With HSE06, we obtain for InPbSb in P63mc a shear modulus (Hill average) of 15.25 GPa, a Young's modulus (Hill average) of 37.18 GPa, an elastic constant C11 of 45.06 GPa, an elastic constant C12 of 20.60 GPa, an elastic constant C13 of 13.65 GPa and an elastic constant C33 of 24.90 GPa.

With HSE06, we obtain for LaGaOTe2 in Pca21 (on the lattice of LaGaOSe2) a calculated smallest direct gap of 0.586 eV.

Calculations on Tl3InP2Bi2 in C2 with r2SCAN yield a volume of 33 Å³/atom.

With HSE03, we obtain for RbNa4AuP2 in R-3m an elastic Debye temperature of 203.2 K.

Calculations on AlBN2 in R3m with PBEsol (remark: doubtful) yield a lattice thermal conductivity along the c axis at 300 K of 39.70 W/(m K).

With MACE-MPA-0 (machine-learned potential), we obtain for LaAl2Sb in P4/mmm a lowest optical phonon at the zone centre (negative if imaginary) of 22.92 cm⁻¹.

With r2SCAN, we obtain for Ti3Cu4Ge2 in P-62m (remark: doubtful) a resistivity from phonons at 300 K (in the basal plane) of 96.80 μΩ cm, a resistivity from phonons at 300 K (along c) of 89.12 μΩ cm, an electron-phonon coupling constant λ of 0.372 and an electrons' mean free path at 300 K of 3.663 nm.

Calculations on BaSrSe2O6 in R-3 (+1.5% uniaxial strain along [1-100], other dimensions held) with r2SCAN yield a lowest optical phonon at the zone centre (negative if imaginary) of 71.42 cm⁻¹, a mean electronic relative permittivity of 2.997 and a long-wavelength refractive index (mean over directions) of 1.731.